Calculated properties

compound & symmetry & system & theory & remark & result \\
\hline
Si-I & - & Pt$_{Si}$–C$_{i}$ complex, net spin 0 μB at charge 0 and 1 μB at charge -1, in a metastable form at charge -1 & HSE06 & the same atoms are lower as another defect; the spin is unsure; such values missed their lab check & relaxation energy (charge 0, from the geometry of charge -1) 0.06 eV; Huang Rhys factor (charge 0, from the geometry of charge -1) 2.7; effective phonon energy (charge 0, along the 0/-1 configuration coordinate) 22 meV; relaxation energy (charge -1, from the geometry of charge 0) 0.06 eV; Huang Rhys factor (charge -1, from the geometry of charge 0) 2.7; effective phonon energy (charge -1, along the 0/-1 configuration coordinate) 23 meV \\
m-HfO$_{2}$ & - & Ti$_{Hf}$–v$_{O}$ complex, on the O site with 3 Hf neighbours at a mean 2.08 Å, net spin 1 μB at charge +1 and 2 μB at charge 0 & r2SCAN & the spin is unsure; such values missed their lab check & relaxation energy (charge +1, from the geometry of charge 0) 0.88 eV; Huang Rhys factor (charge +1, from the geometry of charge 0) 22; effective phonon energy (charge +1, along the +1/0 configuration coordinate) 33 meV; relaxation energy (charge 0, from the geometry of charge +1) 0.84 eV; Huang Rhys factor (charge 0, from the geometry of charge +1) 21; effective phonon energy (charge 0, along the +1/0 configuration coordinate) 32 meV \\
alpha-quartz SiO$_{2}$ & P3$_{2}$21 & P$_{Si}$–v$_{Si}$ complex, net spin 1 μB at charge -2 and 0 μB at charge -3, in a metastable form at charge -3 & DD-r²SCAN & one charge is never the lowest (negative U); an unsure charge correction; such values missed their lab check & relaxation energy (charge -2, from the geometry of charge -3) 1.69 eV; relaxation energy (charge -3, from the geometry of charge -2) 1.82 eV \\
diamond-cubic Ge & Fd$\bar{3}$m & S$_{Ge}$–Sn$_{Ge}$ complex, net spin 1 μB at charge +1 and 0 μB at charge 0 & HISS & it has rearranged away from the named sites; such values missed their lab check & relaxation energy (charge +1, from the geometry of charge 0) 0.62 eV; relaxation energy (charge 0, from the geometry of charge +1) 0.24 eV \\
3C-SiC & F$\bar{4}$3m & Mo$_{Si}$, net spin 1 μB at charge +1 and 2 μB at charge 0 & HSE06 & such values missed their lab check & relaxation energy (charge +1, from the geometry of charge 0) 0.33 eV; Huang Rhys factor (charge +1, from the geometry of charge 0) 3.8; effective phonon energy (charge +1, along the +1/0 configuration coordinate) 78 meV; relaxation energy (charge 0, from the geometry of charge +1) 0.33 eV; Huang Rhys factor (charge 0, from the geometry of charge +1) 3.8; effective phonon energy (charge 0, along the +1/0 configuration coordinate) 77 meV \\
beta-Si$_{3}$N$_{4}$ & - & Hf$_{Si}$–O$_{i}$ complex, net spin 0 μB at charge 0 and 1 μB at charge -1 & DD-r²SCAN & a lower electronic state was found; one charge is never the lowest (negative U); such values missed their lab check & relaxation energy (charge 0, from the geometry of charge -1) 2.85 eV; relaxation energy (charge -1, from the geometry of charge 0) 3.10 eV \\
monoclinic ZrO$_{2}$ & P2$_{1}$/c & Tc$_{Zr}$, net spin 1 μB at charge -2 and 2 μB at charge -3 & HSE06 & the spin is unsure; a lower electronic state was found; one charge is never the lowest (negative U); from an extrapolated curve; such values missed their lab check & relaxation energy (charge -3, from the geometry of charge -2) 2.24 eV \\
wurtzite AlN & P63mc & Se on N's site, net spin 0 μB at charge +1 and 1 μB at charge 0 & HISS & from an extrapolated curve; such values missed their lab check & relaxation energy (charge 0, from the geometry of charge +1) 1.31 eV; Huang Rhys factor (charge 0, from the geometry of charge +1) 23 \\
BN & F-43m & interstitial B, net spin 0 μB at charge +3 and 1 μB at charge +2 & HISS & one charge is never the lowest (negative U); such values missed their lab check & relaxation energy (charge +3, from the geometry of charge +2) 2.33 eV \\
wurtzite GaN & P6$_{3}$mc & Sn$_{Ga}$–H$_{i}$ complex, net spin 0 μB at charge +2 and 1 μB at charge +1, in a metastable form at charge +2 & HISS & one charge is never the lowest (negative U); the pair isn't bound at some charges; such values missed their lab check & relaxation energy (charge +2, from the geometry of charge +1) 1.62 eV \\
cuprite Cu$_{2}$O & - & Mg$_{Cu}$, net spin 1 μB at charge 0 and 0 μB at charge -1, in a metastable form at charge 0 & HISS & such values missed their lab check & relaxation energy (charge 0, from the geometry of charge -1) 0.25 eV; Huang Rhys factor (charge 0, from the geometry of charge -1) 18; effective phonon energy (charge 0, along the 0/-1 configuration coordinate) 13 meV; relaxation energy (charge -1, from the geometry of charge 0) 0.27 eV; Huang Rhys factor (charge -1, from the geometry of charge 0) 16; effective phonon energy (charge -1, along the 0/-1 configuration coordinate) 15 meV \\
hexagonal GeO$_{2}$ & - & Mg$_{Ge}$, net spin 1 μB at charge +1 and 0 μB at charge 0 & DD-r²SCAN & it has rearranged away from the named sites; the same atoms are lower as another defect; such values missed their lab check & relaxation energy (charge +1, from the geometry of charge 0) 1.45 eV; Huang Rhys factor (charge +1, from the geometry of charge 0) 38; effective phonon energy (charge +1, along the +1/0 configuration coordinate) 33 meV; relaxation energy (charge 0, from the geometry of charge +1) 1.56 eV; Huang Rhys factor (charge 0, from the geometry of charge +1) 37; effective phonon energy (charge 0, along the +1/0 configuration coordinate) 38 meV \\
cubic GaSb & - & Ti$_{Ga}$, net spin 1 μB at charge 0 and 2 μB at charge -1 & HSE06 & such values missed their lab check & relaxation energy (charge 0, from the geometry of charge -1) 0.06 eV; Huang Rhys factor (charge 0, from the geometry of charge -1) 3.9; effective phonon energy (charge 0, along the 0/-1 configuration coordinate) 13 meV; relaxation energy (charge -1, from the geometry of charge 0) 0.06 eV; Huang Rhys factor (charge -1, from the geometry of charge 0) 3.8; effective phonon energy (charge -1, along the 0/-1 configuration coordinate) 14 meV \\
α-Al2O3 & R-3c & Si on Al's site next to interstitial H, net spin 1 μB at charge -1 and 0 μB at charge -2, in a metastable form at charge -1 & r2SCAN & it has rearranged away from the named sites; such values missed their lab check & relaxation energy (charge -1, from the geometry of charge -2) 2.13 eV; Huang Rhys factor (charge -1, from the geometry of charge -2) 35; effective phonon energy (charge -1, along the -1/-2 configuration coordinate) 56 meV; relaxation energy (charge -2, from the geometry of charge -1) 2.00 eV; Huang Rhys factor (charge -2, from the geometry of charge -1) 29; effective phonon energy (charge -2, along the -1/-2 configuration coordinate) 62 meV \\
ordered Hf$_{0.5}$Zr$_{0.5}$O$_{2}$ & Pc & Rh$_{Hf}$, net spin 1 μB at charge -4 and 0 μB at charge -5, in a metastable form at charge -4 & HSE06 & it has rearranged away from the named sites; one charge is never the lowest (negative U); such values missed their lab check & relaxation energy (charge -4, from the geometry of charge -5) 1.13 eV; Huang Rhys factor (charge -4, from the geometry of charge -5) 36; effective phonon energy (charge -4, along the -4/-5 configuration coordinate) 26 meV; relaxation energy (charge -5, from the geometry of charge -4) 1.26 eV; Huang Rhys factor (charge -5, from the geometry of charge -4) 38; effective phonon energy (charge -5, along the -4/-5 configuration coordinate) 28 meV \\
bixbyite In$_{2}$O$_{3}$ & Ia$\bar{3}$ & N$_{i}$, net spin 2 μB at charge +1 and 1 μB at charge 0 & r2SCAN & such values missed their lab check & relaxation energy (charge +1, from the geometry of charge 0) 0.96 eV; Huang Rhys factor (charge +1, from the geometry of charge 0) 25; effective phonon energy (charge +1, along the +1/0 configuration coordinate) 33 meV; effective phonon energy (charge 0, along the +1/0 configuration coordinate) 37 meV \\